Simulation summary

r²SCAN predicts that Au2 O5 Pt1 Zr1 (Pmn2₁) has a density of 9.99 g/cm³, an energy above competing phases of 83 meV/atom, a cohesive energy of 5.00 eV/atom and a states at Fermi level of 0.17 per eV per atom. r²SCAN predicts that Ge1 Ir1 O4 (I4₁md) has a formation energy of -1.4 eV/atom. r²SCAN gives a (010) slab of Ir1 Rh4 Zr1 (Cmmm) a surface energy of 2.3 J/m2. r²SCAN predicts that a (110) slab of C1 Co2 Cr3 Si1 (Fd3̄m) has a surface energy of 2.7 J/m2. PBEsol predicts that B3 Co3 Fe1 Ni3 (P6₃mc) has a density of 8.27 g/cm³, an energy above competing phases of 54 meV/atom and a states at Fermi level of 0.64 per eV per atom. r²SCAN+rVV10 gives ordered MnGaAlTe₃.₅Se₀.₅ (Pm) a volume of 30 Å³/atom. r²SCAN gives Ga1 Ni2 Ta3 (P4/mmm) a volume of 15 Å³/atom. r²SCAN predicts that B3 Zr7 (P3̄m1) has a volume of 18 Å³/atom. r²SCAN+U predicts that Cu1 In1 Mn2 O4 (P3̄m1) has a magnetic moment of 0.0 μB/atom. r²SCAN gives Co4 Sn1 (R3̄m) a bulk modulus of 150 GPa. r²SCAN gives O24 Ru4 Sr8 Te1 W1 (P1̄) a density of 6.13 g/cm³, an energy above competing phases of 27 meV/atom and a cohesive energy of 5.35 eV/atom. r²SCAN gives Cu4 Ir1 Mn3 (R3̄m) a formation energy of -0.1 eV/atom.